rubidium potassium aluminum fluoride RbKAl$_{2}$F$_{8}$ (space group Cmmm, #65)
functional: GGA-PBEsol
average distance d$_{avg}$ from Rb to the 8 nearest atoms: 2.881 Å